Calculated properties

1. a-SiO2 surface at a coverage of 4.1 OH/nm², band of the Si-O stretch of O bonded to Hf and Si (mixed with the Si-O stretch of OH bonded to Si; the lower in wavenumber of 2 such; one mode per cell) at the reacting site before the step (O)2Hf(NEtMe)2* + H2O → (O)2Hf(NEtMe)(OH)* + HNEtMe (earlier: Hf(NEtMe)4 binds at O-H and loses NEtMe as HNEtMe, then the grafted group loses NEtMe as HNEtMe to another O-H), simulation cell of 1.5 nm²: PBEsol (remark: such values missed their lab check in r2SCAN+rVV10; one small patch, and a learned potential made the glass) harmonic normal-mode frequency 981 cm-1